Calculated properties

Task: estimate the the RPA on parting layers (on PBEsol's orbitals, with r2SCAN+rVV10's spacing and relaxation) result for rhombohedral thallium barium oxide Tl2BaO2 [R-3m].
Answer: exfoliation energy in the random phase approximation 18.2 meV/Å^2

Q: What does r2SCAN+U give for CoTe2O5 [Pnma]?
A: The formation energy per atom is -1.22 eV atom⁻¹.

Q: What does DFT-r2SCAN give for the (111) surface plane of orthorhombic gadolinium ruthenium boride GdRu2B2 [Fddd]?
A: The surface energy is 1.88 J/m².

Q: What does DFT-r2SCAN give for orthorhombic calcium platinum silicide CaPt4Si2 [Pnma]?
A: The shear modulus G is 29 GPa and the Young modulus is 81 GPa.

Task: estimate the DFT-r2SCAN result for the (131) surface of Zr3ON [C2/m].
Answer: surface energy 1.47 J/m²

Q: What does r2SCAN+D4 give for triclinic Pt3TiC32S16F48 [P-1]?
A: The density is 2.82 g/cm^3 and the decomposition energy (negative if stable) is 226 meV per atom.

Q: What does DFT-r2SCAN give for the (0001) surface plane of hexagonal Th-Fe compound ThFe5 [P6/mmm]?
A: The surface energy is 2.04 J/m².

Task: estimate the DFT-r2SCAN result for trigonal TiCr3Ge2C2 [P3m1].
Answer: compression modulus 104 GPa

Task: estimate the DFT-r2SCAN result for Ba2ZnAs2 [Ibam].
Answer: shear modulus G 22 GPa and Young modulus 55 GPa

Q: What does DFT-PBEsol give for tetragonal titanium niobium chromium antimonide Ti8Nb2CrSb5 [I422] (face: (0 0 1))?
A: The proportion of the equilibrium crystal habit covered by {001} faces is 1.9 %.

Task: estimate the DFT-r2SCAN result for monoclinic Nb6C5 [C2/m].
Answer: density 7.70 g/cm^3, decomposition energy (negative if stable) 54 meV per atom, E_coh per atom 7.60 eV atom⁻¹ and D(EF) 0.35 per eV per atom

Task: estimate the DFT-r2SCAN result for the (010) surface of CuGe2As3 [Cc] (remark: on (010), O next to Ge, H to As).
Answer: dissociative adsorption barrier of gas-phase H2O (r2SCAN) 0.05 eV, r2SCAN H2O* dissociation barrier 0.71 eV, H2O dissociation TS energy (r2SCAN) 0.052 eV and DFT-r2SCAN energy of side-by-side H2O dissociation products -0.93 eV

Task: estimate the an optimally tuned hybrid (PBE-based) result for orthorhombic lead protactinium oxide Pb2Pa2O7 [Cmmm].
Answer: optimally tuned αSR 20.5 % and spread of the WF selected for tuning 1.44 Å²

Task: estimate the DFT-r2SCAN result for cubic Ni-Cd compound NiCd [Fd-3m].
Answer: largest site-resolved magnetic moment 0.64 Bohr magnetons, magnetization 0.18 T, magnitude of the spin polarization at the Fermi level 23 % and min(E_non-FM) − EFM 14 meV per magnetic atom

Q: What does DFT-r2SCAN give for monoclinic Sr8Rh16B16O [C2] (NM calculation)?
A: The formation energy per atom is -0.68 eV atom⁻¹.

Task: estimate the DFT-HSE06 result for cubic BeO (beryllia) [F-43m].
Answer: magnetic moment per atom 0.00 μB per atom